{"compound": "decomposition of Ni(CO)4* to Ni(CO)3* + CO* on C2H5-covered Al/Ni-terminated NiAl(110) at 2.1 C2H5/nm²", "system": "0.94 nm² cell", "method": "optB88-vdW//rev-vdW-DF2", "remark": "the same calculation in rev-vdW-DF2 missed its lab check on clean surfaces' barriers; the clean surface was searched harder than the layer; no saddle was found on the path; the clean surface's value is doubtful", "E_max(covered) − E_max(clean) along the proposed path, each referenced to the gas [eV]": 0.20}
{"compound": "the reaction H2* → 2 H* on Ru(10-15) precovered with 1.8 dmbd per nm²", "system": "1.69 nm² cell, dmbd: 2,3-dimethylbutadiene", "method": "optB88-vdW//rev-vdW-DF2", "remark": "the same calculation in rev-vdW-DF2 missed its lab check on clean surfaces' barriers; no saddle was found on the path; the clean surface's cell may differ in width", "E_max(covered) − E_max(clean) along the proposed path, each referenced to the gas [eV]": -0.05}